First-principles data

We ran HSE06 on vacancy-assisted diffusion of substitutional nitrogen on oxygen sites in bixbyite indium(III) oxide (singly positive) (remark: this method missed its lab check) and found that its migration barrier (in all three dimensions) is 1.61 eV. When sulfur hopping between interstitial positions in tetragonal STO in I4/mcm, No. 140 (doubly positive) is calculated with r2SCAN, the migration barrier (in all three dimensions) is 1.11 eV.